DFT results

| crystal | space group | system | theory | E_vac − E_VBM [eV] | observed |
|---|---|---|---|---|---|
| wurtzite aluminum arsenide(11-20) surface | - | 14.0 Å slab | rSCAN | 5.67 | AlAs (F-43m): ionisation energy = 6 eV |
| bismuth indium selenide Bi3InSe6 | Cmc21, no. 36 | (110) facet, 8.9 Å slab | GGA-PBEsol | 5.51 | - |